Computed values

Calculations on ScTh (space group No. 227) with r2SCAN+rVV10 yield a net magnetization of 0.00 μB per atom.